Crystal, Space group, System, Theory, Result
monoclinic CaClI, "C2/m, #12", "+3% strain along the [001] axis, no transverse cell relaxation", rVV10, total energy per atom referenced to zero strain 3.246 meV/atom; uniaxial stress (tension positive) 1.001 GPa
NbWC, P4/nmm, -, PBEsol+DMFT, largest persistent d-electron local moment in the paramagnet 0.052 μ_B; maximum equal-time d-shell moment 1.667 μ_B; quasiparticle mass renormalization 1.033